DFT results

crystal & space group & system & method & result \\
\hline
HfMgF$_6$ & Fm$\bar{3}$m & electrons as charge carriers & HSE06+SOC & Seebeck coefficient at 300 K and a carrier concentration of 1e+18 cm⁻³ -435 μV/K; Seebeck coefficient at 300 K and a carrier concentration of 1e+19 cm⁻³ -240 μV/K; Seebeck coefficient at 300 K and a carrier concentration of 1e+20 cm⁻³ -71 μV/K; Seebeck coefficient at 300 K and a carrier concentration of 1e+21 cm⁻³ -54 μV/K \\
Li3BO3 & P21/c & electrons & HSE06+SOC & Seebeck coefficient at 300 K and a carrier concentration of 1e+21 cm⁻³ -23 μV/K \\